When Cu5CoY6(001) surface (Immm) (d_slab = 21.6 Å) is calculated with HSE06, the DOS within ~0.2 eV of EF is 0.601 states/eV per atom.
We ran rVV10+SOC on a film, in (111) orientation, of V (approximately 8 Å thick, with Ta on the outermost V sites) and found that its DOS within ~0.2 eV of EF is 1.521 states/eV per atom.
When a (11-20) film of TiV2C2 (about 7 Å thick (on the ordered crystal's own axes)) is calculated with LDA, the DOS within ~0.2 eV of EF is 0.686 states/eV per atom.
When VHf2S2Se4 (Cm) is calculated with rev-vdW-DF2, the DOS within ~0.2 eV of EF is 0.490 states/eV per atom, the degree of spin polarisation around EF is 79.91 % and the largest on-site spin moment is 1.161 μ_B.
We ran GGA-PBEsol on the (001) surface of Co4Pt3 (I4/mmm) (12.5 Å film) and found that its DOS within ~0.2 eV of EF is 1.091 states/eV per atom, its degree of spin polarisation around EF is -49.73 % and its largest on-site spin moment is 1.871 μ_B.
When Al3PtCo2 (P4/mmm) is calculated with GGA-PBEsol, the DOS within ~0.2 eV of EF is 0.332 states/eV per atom, the Hill-averaged shear modulus GH is 102.6 GPa, the Young's modulus (Voigt–Reuss–Hill average) is 262.5 GPa, the elastic modulus C11 is 361.9 GPa, the elastic modulus C12 is 83.57 GPa and the elastic modulus C13 is 158.6 GPa.
We ran r²SCAN on Sc2O(001) surface (I41/amd) (d_slab = 12.0 Å) and found that its DOS within ~0.2 eV of EF is 0.714 states/eV per atom.
We ran r²SCAN on RuMoHf2(110) surface (P4/mmm) (d_slab = 6.8 Å) and found that its DOS within ~0.2 eV of EF is 1.248 states/eV per atom.